DFT results

Within PBE, a sheet of Sb4Se3Te3 (+3% biaxial strain in its plane) is found to have an ionization potential of 5.29 eV.